Simulation summary

## Cs3KCd2Pb2 (Pm, No. 6)
r²SCAN results
potassium electric field gradient (Vzz): 0.62 ×10²¹ V/m²
EFG asymmetry (K): 0.98
K quadrupolar coupling magnitude: 0.910 MHz
K NQR frequency ν_NQR (highest line): 0.522 MHz
cadmium electric field gradient (Vzz): -22.7 ×10²¹ V/m²
EFG asymmetry (Cd): 0.27